{"compound": "Si(100)-(2×1)-H phase with all dimers doubly occupied as H–Si–Si–H", "system": "band of the antisymmetric C-H stretch of CH3 bonded to C (2 modes per cell) at the reacting site after the step Si-H* + Si(nPr)(OMe)3 → Si-Si(nPr)(OMe)2* + MeOH, computational cell 1.2 nm² in area", "method": "r²SCAN+rVV10", "remark": "the product may have lower forms", "average bond length for the stretching mode [Å]": 1.094, "bond-projected interatomic force constant in Cartesian coordinates [eV/Å²]": 29.6}